At the r2SCAN meta-GGA level, rhombohedral N4 Sc5 (R-3m) shows an equilibrium crystal shape (ECS) elongation of 1, a Wulff shape flatness of 1.055, a ⟨γ⟩_Wulff of 1.37 J/m2 and an E_f of a 5 nm nanoparticle of -1.782 eV atom⁻¹.

At the r²SCAN+rVV10 level, monoclinic K2 Sc3 Te6 (C2/m) shows an equilibrium crystal shape (ECS) elongation of 1.01, a Wulff shape flatness of 1.11, a dominant facet family's share of the equilibrium crystal shape (ECS) area of 25 %, a ⟨γ⟩_Wulff of 0.40 J/m2, an E_f of a 5 nm nanoparticle of -1.264 eV atom⁻¹ and an ECS sphericity of 0.92.

According to r2SCAN meta-GGA, tetragonal Ag1 B1 O4 Zn2 (I-42m) has an equilibrium crystal shape (ECS) elongation of 1, a Wulff shape flatness of 1.11, a dominant facet family's share of the equilibrium crystal shape (ECS) area of 42 %, a ⟨γ⟩_Wulff of 0.925 J/m2, an E_f of a 5 nm nanoparticle of -1.549 eV atom⁻¹ and an ECS sphericity of 0.92.

At the r²SCAN+rVV10 level, tetragonal Co1 Ta2 (I4/mcm) shows an equilibrium crystal shape (ECS) elongation of 1.01, a Wulff shape flatness of 1, a ⟨γ⟩_Wulff of 3.25 J/m2, an E_f of a 5 nm nanoparticle of 0.193 eV atom⁻¹, an ECS sphericity of 0.97 and an area fraction of {001} facets in the Wulff shape of 3.9 %.

At the r2SCAN meta-GGA level, trirutile Ta2VO6 shows an equilibrium crystal shape (ECS) elongation of 1.29, a Wulff shape flatness of 1, a dominant facet family's share of the equilibrium crystal shape (ECS) area of 48 %, a ⟨γ⟩_Wulff of 1.358 J/m2, an E_f of a 5 nm nanoparticle of -2.845 eV atom⁻¹ and an ECS sphericity of 0.92.

At the r2SCAN meta-GGA level, cubic Ge1 Ta1 (P213) shows an equilibrium crystal shape (ECS) elongation of 1, a Wulff shape flatness of 1, a ⟨γ⟩_Wulff of 1.874 J/m2, an E_f of a 5 nm nanoparticle of -0.067 eV atom⁻¹ and an ECS sphericity of 0.94.

At the r²SCAN+rVV10 level, rhombohedral Ag1 Cr1 Se2 (R3m) (remark: with most of the surface rearranged) shows an equilibrium crystal shape (ECS) elongation of 1.17 and a Wulff shape flatness of 1.

According to r²SCAN+U, johannsenite (CaMnSi2O6) has an equilibrium crystal shape (ECS) elongation of 1.19, a Wulff shape flatness of 1.157, a dominant facet family's share of the equilibrium crystal shape (ECS) area of 54 %, a ⟨γ⟩_Wulff of 0.95 J/m2, an E_f of a 5 nm nanoparticle of -2.948 eV atom⁻¹ and an ECS sphericity of 0.88.

According to r2SCAN meta-GGA, cubic Mo1 Ni1 Zr4 (F-43m) has an equilibrium crystal shape (ECS) elongation of 1, a Wulff shape flatness of 1, a ⟨γ⟩_Wulff of 1.95 J/m2, an E_f of a 5 nm nanoparticle of 0.106 eV atom⁻¹ and an ECS sphericity of 0.98.

At the r2SCAN meta-GGA level, Ruddlesden-Popper Ba2ZrO4 shows an equilibrium crystal shape (ECS) elongation of 1, a Wulff shape flatness of 1.442, a dominant facet family's share of the equilibrium crystal shape (ECS) area of 40 %, a ⟨γ⟩_Wulff of 0.83 J/m2, an E_f of a 5 nm nanoparticle of -3.259 eV atom⁻¹ and an ECS sphericity of 0.87.

At the r2SCAN meta-GGA level, rhombohedral C3 Ga2 Ti5 (R-3m) shows an equilibrium crystal shape (ECS) elongation of 1.13, a Wulff shape flatness of 1, a dominant facet family's share of the equilibrium crystal shape (ECS) area of 42 %, a ⟨γ⟩_Wulff of 2.17 J/m2, an E_f of a 5 nm nanoparticle of -0.664 eV atom⁻¹ and an ECS sphericity of 0.91.

According to r²SCAN+rVV10, η-AuSn4 (Ccce) has an equilibrium crystal shape (ECS) elongation of 1.01, a Wulff shape flatness of 1.05, a dominant facet family's share of the equilibrium crystal shape (ECS) area of 25 %, a ⟨γ⟩_Wulff of 0.618 J/m2, an E_f of a 5 nm nanoparticle of 0.109 eV atom⁻¹ and an ECS sphericity of 0.97.

According to r2SCAN meta-GGA, monoclinic C4 Hf8 N3 (C2/m) has an equilibrium crystal shape (ECS) elongation of 1.02, a Wulff shape flatness of 1, a ⟨γ⟩_Wulff of 1.876 J/m2, an E_f of a 5 nm nanoparticle of -1.190 eV atom⁻¹ and an ECS sphericity of 0.81.

At the r²SCAN+rVV10 level, rhombohedral As3 Be3 Sc1 (R-3) shows an equilibrium crystal shape (ECS) elongation of 1, a Wulff shape flatness of 1, a dominant facet family's share of the equilibrium crystal shape (ECS) area of 61 %, a ⟨γ⟩_Wulff of 0.768 J/m2, an E_f of a 5 nm nanoparticle of -0.503 eV atom⁻¹ and an ECS sphericity of 0.89.

According to r2SCAN meta-GGA, orthorhombic C1 Ta1 Ti1 (Pnma) has an equilibrium crystal shape (ECS) elongation of 1, a Wulff shape flatness of 1.085, a dominant facet family's share of the equilibrium crystal shape (ECS) area of 32 %, a ⟨γ⟩_Wulff of 2.91 J/m2, an E_f of a 5 nm nanoparticle of -0.419 eV atom⁻¹ and an ECS sphericity of 0.95.

According to r2SCAN meta-GGA, rhombohedral Gd3 O6 Y1 (R-3) has an equilibrium crystal shape (ECS) elongation of 1, a Wulff shape flatness of 1.01, a dominant facet family's share of the equilibrium crystal shape (ECS) area of 23 %, a ⟨γ⟩_Wulff of 1.28 J/m2, an E_f of a 5 nm nanoparticle of -3.586 eV atom⁻¹ and an ECS sphericity of 0.94.